First-principles data

* O$_2$* → 2 O* on acac-precovered Ru(0001) (1.9 acac/nm²), 1.59 nm² cell, acac: acetylacetonate: harmonic transition-state theory on RPBE//rev-vdW-DF2 (remark: any barrier to entering the layer is left out; no saddle, as the path falls straight to the products) log₁₀ of the reaction probability per gas-surface collision at 300 °C, without blocking by the layer 0.0
* the reaction C2H4* → CH2CH* + H* on Rh(111) precovered with 6.0 CH3C per nm², 1.01 nm² cell: harmonic transition-state theory on RPBE//rev-vdW-DF2 (remark: any barrier to entering the layer is left out) log₁₀ of the reaction probability per gas-surface collision at 300 °C, without blocking by the layer -12.1
* the reaction MoCl4* → MoCl3* + Cl* on Mo(110) precovered with 3.6 C2H5 per nm², 1.12 nm² cell: harmonic transition-state theory on RPBE//rev-vdW-DF2 (remark: may be too fast, as any rise to the separated fragments isn't counted; further bonds break past the saddle) log₁₀ of the reaction probability per gas-surface collision at 300 °C, without blocking by the layer 0.0
* the reaction Al(CH3CH(CH2)CH3)3* → Al(CH3CH(CH2)CH3)2* + CH3CH(CH2)CH3* on Al-terminated θ-CuAl2(001) precovered with 15.9 Al per nm², 1.83 nm² cell: harmonic transition-state theory on r2SCAN+rVV10//rev-vdW-DF2 (remark: the same calculation in rev-vdW-DF2 missed its lab check on clean surfaces' barriers; the surface itself rearranges; no saddle was found on the path; may be too fast, as any rise to the separated fragments isn't counted) log10 of the reactive sticking coefficient at 300 °C 0.0
* the reaction AlH(CH3)2* → Al(CH3)2* + H* on Al/Sc-terminated Al3Sc(111) precovered with 16.4 Al per nm², 1.16 nm² cell: harmonic transition-state theory on rev-vdW-DF2 (remark: this method missed its lab check on clean surfaces' barriers; the barrier may be too high, as the path starts above the reactants' lowest state; counts from the reactant's rearranged layer) log10 of the reactive sticking coefficient at 300 °C 0.0
* the reaction Al(CH3)3* → Al(CH3)2* + CH3* on Al-terminated RuAl(100) precovered with 2.5 acac per nm², 1.61 nm² cell, acac: acetylacetonate: harmonic transition-state theory on RPBE//rev-vdW-DF2 (remark: may be too fast, as any rise to the separated fragments isn't counted) log₁₀ of the reaction probability per gas-surface collision at 300 °C, without blocking by the layer -22.8
* reaction Ti(CH3)2Cp2* → Ti(cyclo[CCHCHCHCH])(CH3)2(Cp)* + H* on Al-terminated Al3Ti(110) precovered with 2.7 CH3CH(CH2)CH3 per nm², surface cell area 1.87 nm²: harmonic transition-state theory on RPBE//rev-vdW-DF2 (remark: the barrier may be too high, as the path starts above the reactants' lowest state; may be too fast, as any rise to the separated fragments isn't counted) log₁₀ of the reaction probability per gas-surface collision at 300 °C, without blocking by the layer -32.5
* reaction MoH2Cp2* → MoHCp2* + H* on Si-terminated tetragonal MoSi2(112) precovered with 15.7 Si per nm², surface cell area 1.65 nm²: harmonic transition-state theory on RPBE//rev-vdW-DF2 (remark: the barrier may be far too high, as the path may not begin at the reactant's lowest pose; the search may have missed a lower arrangement of the layer; the layer is metastable; may be too fast, as any rise to the separated fragments isn't counted) log10 of the reactive sticking coefficient at 300 °C -11.3
* reaction Al(C2H5)3* → Al(C2H5)2* + C2H5* on Al/Ni-terminated NiAl(110) precovered with 4.3 CO per nm², surface cell area 0.94 nm²: harmonic transition-state theory on rev-vdW-DF2 (remark: this method missed its lab check on clean surfaces' barriers; may be too fast, as any rise to the separated fragments isn't counted) log₁₀ of the reaction probability per gas-surface collision at 300 °C, without blocking by the layer 0.0
* reaction AlH2(acac)* → AlH(acac)* + H* on Al/Ir-terminated IrAl(110), acac: acetylacetonate: harmonic transition-state theory on RPBE//rev-vdW-DF2 log10 of the reactive sticking coefficient at 300 °C 0.0